Simulation summary

We ran SevenNet-l3i5 (machine-learned potential) on a sheet of NbS2 and found that its mean 2D Young's modulus is 71.98 N/m.